Formula, Space group, Case, Method, Remark, Result
orthorhombic thulium iron germanide (Tm3Fe2Ge3), "Cmcm, no. 63", -, DFT-PBEsol, 4f moments left out; the magnetic order is undecided, max. atomic moment 0.95 Bohr magnetons; magnetic polarization J 0.00 T; Fermi-level spin polarization magnitude 0.00 %; energy advantage of parallel spin alignment over the best alternative arrangement -4 meV per magnetic atom
Ca2Ti3O8, C2/m, -, HSEsol, -, theoretical lowest direct bandgap 4.69 eV; density 3.76 g/cm³; energy above the convex hull of competing phases 2 meV per atom
SiSe2, P21/c, -, r2SCAN+D4, -, K_0 14 GPa
monoclinic calcium cadmium oxide (Ca5CdO6), "C2/m, no. 12", -, DD-r2SCANH with spin-orbit coupling, -, excess of the smallest direct bandgap over the fundamental bandgap at the DD-r2SCANH level 0.15 eV
pyrochlore Lu2Ti2O7, Fd-3m, -, DFT-HSE06, without LO-TO splitting, highest-frequency Γ mode without LO–TO splitting 815 1/cm
orthorhombic La4As3S, "Cmmm, no. 65", -, DFT-r2SCAN, -, cell volume per atom 28.7 A^3/atom
trigonal Mg2CdBi2 intermetallic, "P3m1, no. 156", -, r2SCAN+rVV10, -, magnetic moment per atom 0.00 Bohr magnetons per atom
double perovskite Ba2InSbO6, -, (210) facet, DFT-r2SCAN, -, surface formation energy 1.33 J m-2